We ran HSE06 on r2SCAN geometries on Al-site Be in the core of the 30° Al-core Shockley partial in cubic AlSb (aluminum antimonide) [F$\bar{4}$3m] (Burgers vector 1/6⟨112⟩, line along ⟨110⟩, glide plane (111), core structure: glide set, with its core atoms paired along the line, one defect per 17.5 Å of line) (remark: the same calculation in r2SCAN missed its lab check in Si; includes the potential of a charged line, which depends on the cell) and found that its defect–dislocation interaction energy, attraction counted as positive, Fermi energy 0.28 eV above the valence band edge is 0.91 eV and its defect–dislocation interaction energy, attraction counted as positive, Fermi energy 1.35 eV above the valence band edge is -0.10 eV.

We ran r2SCAN+rVV10 on one HF molecule on free-standing graphene with a 16-atom hole (four rings, fused as in pyrene) whose 10 rim atoms are replaced by O (in the van der Waals well) and found that its center-of-mass distance from the midplane of the sheet is 1.90 Å, its lateral center-of-mass offset from the defect center is 2.65 Å, its angle between the line from the molecule's F to its H and the normal that points away from the sheet is 147 degrees, its Bader charge q of the molecule is -0.02 e, its minimum molecule–sheet distance d(H_mol–O_sheet) is 1.86 Å and its H-F bond length in the molecule is 0.938 Å.

When cubic SrF$_{2}$ (strontium fluoride) [Fm$\bar{3}$m] (fluorite lattice, pulled along [111], free to deform laterally and in shear) is calculated with RPBE, the true stress at 1% elongation is 0.59 GPa, the true stress at 2.5% elongation is 1.40 GPa, the true stress at 5% elongation is 2.47 GPa, the true stress at 7.5% elongation is 3.21 GPa, the true stress at 10% elongation is 3.59 GPa and the true stress at 12.5% elongation is 3.72 GPa.

We ran RPBE-D3//r2SCAN+rVV10 on CoCp(CO)2 adsorbed on Ge(100)-(2×1), with one OH and one H on each dimer, and every OH on the same side of the row (coverage 0.78 per nm², reacted: CoC7H6O3 (with OH from the surface, on Ge)) (remark: not checked against measurements; other products may be lower) and found that its E$_{ads}$ for reactive adsorption from the gas phase (negative if exothermic) is -0.69 eV.

When the reaction Br(g) → Br(surface) on initially clean Ag(111) after adsorption of 3.5 Br atoms per nm² (periodic surface cell, 0.86 nm² in area) is calculated with r2SCAN+rVV10 (remark: this method missed its lab check), the coverage-averaged reaction energy, 0 → this coverage is -3.14 eV.

We ran RPBE on rescaled r2SCAN geometries on a free-standing (10$\bar{1}$0) slab, 0.44 nm thick, of trigonal Pt$_{2}$Al$_{3}$ [P$\bar{3}$m1] (4 atomic layers, Al-terminated on both sides, T = 300 K, transport along [0001]) (remark: not checked against measurements) and found that its Sharvin conductance per width G$_{Sh}$/W at a Fermi-level offset of -0.2 eV is 0.750 G₀/nm, its Sharvin conductance per width G$_{Sh}$/W at a Fermi-level offset of -0.1 eV is 0.606 G₀/nm, its Sharvin conductance per width G$_{Sh}$/W at a Fermi-level offset of +0.1 eV is 0.915 G₀/nm and its Sharvin conductance per width G$_{Sh}$/W at a Fermi-level offset of +0.2 eV is 0.887 G₀/nm.

When the gas-phase ligand-exchange reaction RuOF$_{4}$ + SiCl$_{4}$ → RuOClF$_{3}$ + SiCl$_{3}$F is calculated with PW6B95-D3(BJ)//ωB97X-D3(BJ) (remark: not checked against measurements), the enthalpy change of the reaction at 298 K is -93.9 kJ/mol.

We ran r2SCAN on HSE06 geometries on Os on In's site in bixbyite In2O3 [Ia-3] (charge +1, spin 1, on the In site with 6 O at a mean 2.18 Å, about Ci symmetry, nucleus: In with 6 O at 2.12 to 2.29 Å, 3.35 Å from the atom with the most spin, mean of 2 alike) (remark: the isotropic part lacks core polarization) and found that its isotropic hyperfine coupling constant a$_{iso}$ for ¹¹⁵In is 125 MHz and its ¹¹⁵In anisotropic HF coupling A$_{aniso}$ (A∥ = A$_{iso}$ + 2A_aniso) is 3.27 MHz.

When the gas-phase ligand-exchange reaction B(CH$_{2}$CH$_{3}$)(CH$_{3}$)$_{2}$ + Zn(C$_{2}$H$_{5}$)$_{2}$ → B(CH$_{2}$CH$_{3}$)$_{2}$(CH$_{3}$) + Zn(C$_{2}$H$_{5}$)(CH$_{3}$) is calculated with ωB97X-D3(BJ), the molar entropy of the transition structure for elementary step 1 of 2 on the singlet PES relative to the separated reactants (298 K, 1 bar) is -211.4 J/(mol K) and the ZPE correction to the TS enthalpy relative to the isolated reactants (singlet surface, step 1 of 2) is 9.3 kJ/mol.

When the (C$_\text{O}$–Li$_\text{i}$) defect complex in monoclinic hafnium oxide (charge 0, spin 1/2, on the O site with 4 Hf at a mean 2.20 Å, about C1 symmetry, nucleus: O with 3 Hf at 2.04 to 2.15 Å, 2.9 Å from the atom with the most spin) is calculated with HSE06, the ¹⁷O A-tensor eigenvalue of smallest magnitude is -4.85 MHz, the intermediate-magnitude principal value of the ¹⁷O hyperfine tensor is -4.97 MHz, the oxygen-17 hyperfine interaction tensor eigenvalue farthest from zero is -18.9 MHz and the core contribution to the ¹⁷O Fermi contact term is 3.65 MHz.

We ran harmonic transition-state theory on optB88-vdW//rev-vdW-DF2 on the reaction Ti(CH3)2Cp2* → Ti(cyclo[CCHCHCHCH])(CH3)2(Cp)* + H* on Si/Ti-terminated Ti5Si3(0001) (remark: the same calculation in rev-vdW-DF2 missed its lab check on barriers; the program warned about an electronic state; the barrier may be too low, as DFT didn't follow the whole path) and found that its log10 of the forward rate coefficient in s⁻¹ at 200 °C is 8.6, its log10 of the forward rate coefficient in s⁻¹ at 300 °C is 9.3, its log10 of the forward rate coefficient in s⁻¹ at 400 °C is 9.8 and its reactive sticking coefficient at 300 °C (log10) is 0.0.

When the reaction Si3H8* → SiH3SiH2* + SiH3* on Si-terminated IrSi(011) (axes b < a < c) precovered with 5.1 F per nm² (slab area 1.57 × 10⁻¹⁴ cm² per cell) is calculated with rev-vdW-DF2 (remark: this method missed its lab check on clean surfaces' barriers; the surface itself rearranges; only an estimate, as no saddle converged; the clean surface's value is doubtful; further bonds break past the saddle), the E$_{TS}$(covered) − E$_{TS}$(clean), both relative to the gas phase is -0.07 eV.